[r2SCAN with HSE06 band edges] tetragonal zirconia, Mo_{Zr} defect (remark: such peaks were too low in GaN): free-to-bound emission peak (radiative hole capture, initial q = +1) = 1.95 eV
[r²SCAN] amorphous multicomponent oxide with In, Ga and Zn cations in a mole ratio of 4:2:3, O atom (bonded to 2 In and 2 Zn; 3.63 Å from the defect) at interstitial H (charge -1; as a hydroxyl; nearest metals Zn at 2.3 Å, Zn at 2.3 Å, Zn at 2.5 Å, In at 2.7 Å and In at 3.1 Å) (remark: not checked against measurements; a learned potential made the glass; it may ionize in a larger cell; metals trap two of the electrons, and in HSE06 such forms are almost never as stable as charge +1; without the cell's charged background, about 0.2 eV higher per unit of positive charge; with the core hole its sign may differ): O 1s XPS binding energy shift (initial-state approximation) referenced to the mean of all O sites in the defect-free film = -0.32 eV, O 1s BE shift (initial state only, same atom, defective minus pristine) = 0.19 eV
[LAK on r2SCAN geometries] amorphous In-Ga-Zn oxide (In:Ga:Zn = 2:1:2), O atom (neighbours Ga at 1.84 Å (which has 3 O), In at 2.12 Å (4 O), In at 2.24 Å (6 O); 3.06 Å from the defect) at an O vacancy (charge +1; the missing O was bonded to 2 In, 1 Ga and 1 Zn; nearest metals Ga at 1.8 Å, Zn at 1.9 Å, In at 2.7 Å, In at 2.8 Å and Zn at 3.3 Å) (remark: not checked against measurements; a learned potential made the glass; this form is never the stable one in HSE06): A_iso(¹⁷O) = -40.8 MHz, ¹⁷O hyperfine principal value (smallest in magnitude) = -29.7 MHz, intermediate-magnitude principal value of the ¹⁷O hyperfine tensor = -30.3 MHz, largest-magnitude principal value of the ¹⁷O hyperfine tensor = -62.4 MHz
[LAK on r2SCAN geometries] amorphous In-Ga-Zn oxide (In:Ga:Zn = 1:2:1), O atom (bonded to 2 Ga and 1 Zn at 1.84 to 1.94 Å) (the lower in coupling of 2 such), defect-free, quenched sample 4 (remark: such values missed their lab check; a learned potential made the glass): ¹⁷O QCC (C_Q) = 2.96 MHz
[r2SCAN ΔSCF on r2SCAN+rVV10 geometries] clean Cu(111) surface, O atom (bonded to Mo, and to 2 Cu of the surface) of intact adsorbed MoO2Cl2, adsorption density 1.14 nm⁻² (remark: its lab check passed, but had no case like this; partly dissociated, with a bond stretched by over 18%; at best metastable, as a reacted form is lower): binding energy of the O 1s photoemission line (zero at the Fermi level, calibrated using one measured line) = 530.18 eV
[r²SCAN] strontium titanate (No. 221), cubic perovskite-type, shear loading on the (001)[100] system, other σij = 0 (remark: in r2SCAN the structure is unstable, or nearly so, even before it's strained): relative volume change at 1.4% shear strain = 0.0 %, relative volume change at 3.5% shear strain = 0.0 %, relative volume change at 7% shear strain = 0.1 %, relative volume change at 10.5% shear strain = 0.2 %, relative volume change at 14% shear strain = 0.5 %, relative volume change at 17.5% shear strain = 0.8 %
[PBEsol + Boltzmann transport with a constant mean free path] platinum nickel germanide Pt2NiGe (No. 69), relaxed using the r2SCAN functional, a the shortest axis and c the longest (remark: the same calculation in r2SCAN missed its lab check; the mean Hall coefficient's sign depends on the scattering that is assumed): low-field Hall coefficient R0 for H ∥ a at T = 295 K = 5.92 ×10⁻¹⁰ m³/C, ordinary RH at 295 K (H ∥ b, low-field limit, negative if electron-like) = 1.20 ×10⁻¹⁰ m³/C, low-field ordinary Hall coefficient RH at 295 K for B ∥ c = -0.346 ×10⁻¹⁰ m³/C, ordinary Hall coefficient R0 in the weak-field limit at 295 K, averaged over directions (negative for electron-like carriers) = 2.25 ×10⁻¹⁰ m³/C
[transition-state theory on HSE06-D3(BJ)//r2SCAN+rVV10] otherwise clean silicon(001)-2×1 with one carbon atom in the nearest like top site not bonded to the site, reaction SiH2* → SiH* + H* (decomposition of an adsorbed fragment; the group's H moves to a surface Si atom that is bonded to its site) bridging neighbouring atoms of two dimers in one row (Si and Si), surface supercell of 2.36 nm² (remark: r2SCAN+rVV10 missed its lab check on barriers; a state with two lone dangling bonds may have a lower, spin-polarized form): log10 of the rate coefficient for crossing the barrier, in s⁻¹, at 400 °C = 6.0, log10 of the rate coefficient for crossing the barrier, in s⁻¹, at 600 °C = 7.6, log10 of the rate coefficient for crossing the barrier, in s⁻¹, at 800 °C = 8.6, log10 of the rate coefficient for crossing the barrier, in s⁻¹, at 1000 °C = 9.3
[rev-vdW-DF2] SiH3F adsorbed on the TiSi2 (131) facet terminated by silicon and titanium (C54 structure, a axis shortest, c axis longest): ZPE change on adsorption = 0.01 eV, net adsorbate charge (Bader partitioning of the electron density) = -0.62 e, adsorbate-induced work function change, one adsorbate per 1.11 nm² = 0.43 eV, ω_max of the adsorbate (harmonic) = 2154 cm-1
[r²SCAN] InAs (space group F-43m) doped with 2.8×10²⁰ cm⁻³ Si occupying 1.56% of the As sublattice, neutral dopant repeated periodically, cell clamped at the dopant-free r2SCAN+rVV10 lattice, SO coupling ignored (remark: the same calculation in HSE06 missed its lab check): computed bandgap shift of the undoped host with the same number of holes and a uniform compensating background = 0.005 eV, absorption-edge blueshift for the pristine host with as many holes and a uniform compensating background = 0.252 eV, optical effective mass for the same hole doping modelled by a uniform neutralising background instead of dopants = 0.470 m0, unscreened plasma energy of the pristine host with as many holes and a uniform compensating background charge = 0.903 eV
[r2SCAN+rVV10] m-Hf0.5Zr0.5O2 (110) slab in vacuum (P21/c, 8 cation layers), alternating planes of hafnium and zirconium, uptake of 2 H2O per 38 Å² cell on each face (remark: not checked against measurements): cation sublattice layer spacing L1–L2 (L1 at the surface, both faces averaged) = 1.417 Å, cation sublattice layer spacing L2–L3 (L1 at the surface, both faces averaged) = 2.163 Å, cation sublattice layer spacing L3–L4 (L1 at the surface, both faces averaged) = 1.486 Å, cation sublattice layer spacing L4–L5 (L1 at the surface, both faces averaged) = 2.131 Å
[HSE06 on r2SCAN geometries] a-InGaZnO4 obtained at a quenching rate of 3 K ps⁻¹, O atom (bonded to 2 Ga and 1 Zn; 3.73 Å from the defect) at interstitial H (charge -1; as a hydroxyl; nearest metals Ga at 2.4 Å, In at 2.4 Å, Zn at 2.4 Å, In at 2.7 Å and Ga at 3.4 Å) (remark: such values missed their lab check; a learned potential made the glass; metals trap two of the electrons, and in HSE06 such forms are almost never as stable as charge +1; includes a lasting rearrangement of the glass): ¹⁷O QCC (C_Q) = -3.69 MHz
[RPBE on r2SCAN geometries] dititanium nitride (No. 136), dissolved Si, chemical potentials bounded by the elemental phases or spontaneous vacancy formation, competing compounds not considered (remark: not checked against measurements; a lower, disordered structure isn't counted; this route is in doubt): equilibrium activation energy for diffusion by the interstitial mechanism, relative to its most stable site (Ti-rich limit) = 2.08 eV, equilibrium activation energy for diffusion by the interstitial mechanism, relative to its most stable site (N-rich limit) = 1.91 eV
[r²SCAN] aluminum adatom on the L1_2-type Al3Li(110) face terminated by both aluminum and lithium, surface atoms displaced to the lowest-energy structure found in the as-cut cell (remark: this method missed its lab check on pure metals' adatoms; its lowest form is Al on Li's site plus Li adatom; this form of the face wouldn't be stable in equilibrium): migration barrier across [001] relative to the lowest metastable state on the path = 0.39 eV
[r²SCAN] InAs (space group F-43m) doped with 5.6×10²⁰ cm⁻³ Be occupying 3.12% of the In sublattice, neutral dopant repeated periodically, cell clamped at the dopant-free r2SCAN+rVV10 lattice, SO coupling ignored (remark: not checked against measurements): number of mobile holes per impurity atom = 1
[r2SCAN+rVV10] single Al adatom on free-standing graphene containing a reconstructed V2(555-777) divacancy, at the site where it adsorbs: QB(Al) = 0.83 e, atomic moment of aluminum by Hirshfeld analysis = 0.00 μ_B, total spin moment of the cell = 0 μ_B, minimum Al–C distance = 2.31 Å
[PBEsol on r2SCAN+rVV10 geometries] (Al, F) co-doped rutile TiO2 with 1 Al replacing Ti and 1 F replacing O in 16 formula units, most stable ordering identified (Cm), optimized at zero stress, undistorted rutile axes labeled so that a ≤ b (remark: this method missed its lab check): ε∞ along a = 6.79, electronic dielectric constant ε∞ along b = 6.79, high-frequency dielectric constant along c = 8.18
[rev-vdW-DF2] the reaction CHCHCO* + O* → CCHCO* + OH* on Rh(111): dTS(C-H), breaking bond = 1.45 Å, r(H···O) of the newly forming bond in the transition structure = 1.24 Å, magnitude of the TS imaginary frequency with the slab atoms held fixed = 1681 cm-1, net charge on the adsorbate at the saddle point (Bader partitioning) = -1.23 e, change in forward activation energy on including zero-point energy = -0.16 eV
[PBE0-D3(BJ)//ωB97X-D3(BJ)] gaseous GeHMe2Cl, name: chlorodimethylgermane (remark: not checked against measurements; the ion is at best metastable; a dipole-bound anion wouldn't show in this basis): electron affinity (adiabatic) = -0.17 eV
[r²SCAN] Cl substituting for Al at the metastable form of the coincidence interface of Al-terminated θ-CuAl2(001) with Ta-terminated WC-type TaN(0001), one solute atom per 1.08 nm², with TaN strained 0.1% and -3.7% to fit a 3:15 surface-cell match at 15° rotation (remark: not checked against measurements; an idealized interface, with no sites tried inside the TaN; the clean interface may be only metastable): ΔE_seg for the lowest-energy segregation site, bulk CuAl2 substitutional reference (negative = attractive) = -0.71 eV
[scalar-relativistic CCSD(T)] an isolated pair of neutral Cl and Tc atoms, lowest electronic state found, head-on collision, by centre-of-mass energy (remark: not checked against measurements): distance of closest approach at 1 eV = 1.716 Å, distance of closest approach at 3 eV = 1.648 Å, distance of closest approach at 10 eV = 1.500 Å, distance of closest approach at 30 eV = 1.282 Å, distance of closest approach at 100 eV = 1.022 Å, distance of closest approach at 300 eV = 0.795 Å
[ωB97M-V//ωB97X-D3(BJ)] the gas-phase dissociative electron attachment e⁻ + Si(OH)(OtBu) → Si(OtBu) + OH⁻ (remark: not checked against measurements): thermodynamic energy threshold E_thr at 0 K = 3.66 eV
[HSE06 on r2SCAN+rVV10 geometries] wurtzite AlN with 33.3% In on the cation sublattice, (0001) growth plane, +2% biaxial strain, disorder represented by a single quasi-random Al32In16N48 supercell (remark: this method missed its lab check): computed bandgap energy (counting any defect levels) = 3.04 eV
[ωB97M-V/C-PCM//B3LYP-D4] the aqueous cleavage of the In-As bond of In(OH)2(H2O)-AsH2 (a cluster model of InAs) by water (helped by NH3), 3 further explicit waters, etchant at 1 mol/L, a path on which the metal first binds the new group (remark: this method missed its lab check; the change with temperature is unreliable; the metal has fewer neighbors than in many solids, so may react far more easily than its film; the metal may hold too few waters; ωB97M-V's barriers on metals are below measured ones): log10 of the pseudo-first-order Eyring rate constant per bond in s⁻¹ at 80 °C and 1 mol/L etchant = -5.5